First-principles data

At the HSE06@PBE level, the (100) surface plane of InAlP₂ (P4̄m2, No. 115) (film 14.0 angstroms in thickness) shows an electron affinity χ of 4.06 eV.
At the HSE06@PBE level, the (001) surface plane of cristobalite-type GeO₂ (P4₁2₁2, No. 92) (film 12.6 angstroms in thickness) shows an electron affinity χ of 5.34 eV.
At the PBE level, a sheet of Sn2SO (remark: doubtful) shows an electron affinity χ of 3.57 eV.
According to rSCAN, the (311) surface plane of antifluorite Na₂Te (film 8.7 angstroms in thickness) has an electron affinity χ of 2.40 eV.
According to r²SCAN, the (010) surface plane of MgZnO₂ (Pmc2₁, No. 26) (film 16.8 angstroms in thickness) has an electron affinity χ of 3.01 eV.
At the PBEsol level, the (110) surface of Sc3Al2N5 (I4/mmm) (4.3 Å film) shows an electron affinity χ of 2.37 eV.
At the LAK level, the (112̄0) surface plane of InGaP₂ (P3m1, No. 156) (film 10.0 angstroms in thickness) shows an electron affinity χ of 3.68 eV.
According to HSE06, the (110) surface plane of sphalerite-type CdSe (film 10.9 angstroms in thickness) has an electron affinity χ of 4.17 eV. Experimentally, CdSe (hexagonal, P63mc) has an electron affinity of 4.95 eV.
At the LDA level, a nanosheet of InTe (P6₃/mmc, No. 194) (number of layers: 2) shows an electron affinity χ of 4.06 eV.
According to LDA, the (110) surface plane of β-SiC (15.5 Å layer with hydrogen surface passivation) has an electron affinity χ of 3.32 eV.
According to PBE, the (11-20) surface of MgSnN2 (P3m1) (5.2 Å film) has an electron affinity χ of 4.82 eV.
At the r²SCAN+rVV10 level, a nanosheet of rhombohedral Bi₂Se₃ (R3̄m, No. 166) (number of layers: 3) shows an electron affinity χ of 5.09 eV.